First-principles data

PBE+D2 gives a sheet of NbS2 an electron work function of 5.29 eV.

LDA gives a sheet of MoSeTe (two monolayers stacked with a 180° twist, tellurium above molybdenum) (remark: doubtful) an E_vac − E_VBM of 5.52 eV.

LDA gives a sheet of GaTe a theoretical E_g of 1.46 eV.

PBEsol+D3(BJ) predicts that a sheet of GaSe has a conduction band minimum below the vacuum level of 3.45 eV.

GGA-PBE gives AlInMnNi (space group P4mm) (3:3 superlattice) a volume per atom of 14.6 Å³/atom.

MACE-MPA-0 (machine-learned potential) gives Ni2GeSi (space group P21) a volume per atom of 12.1 Å³/atom.

HSE06 predicts that a sheet of WSSe (two monolayers stacked with a 180° twist, selenium above sulfur) has a theoretical E_g of 1.72 eV.

PET-OMat-S (machine-learned potential) gives YAuGe (space group P6_3mc) a ΔE_f of -0.85 eV/atom.

PBE+D3(BJ) gives In2AlGaSSe3 (space group P3m1) (2:2 superlattice) a conduction-band effective mass of 0.16 m0.

GGA-PBEsol gives GaAlAsP (space group P-4m2) (2:2 superlattice) a reciprocal of the direction-averaged inverse hole effective mass of 0.213 m0.

r2SCAN+D3(BJ) predicts that TaMoS4 (space group Cm) has a volume per atom of 18.5 Å³/atom.

PET-MAD-S 1.6 (machine-learned potential) predicts that VCr (space group P4/mmm) (3:3 superlattice) has a volume per atom of 12.4 Å³/atom.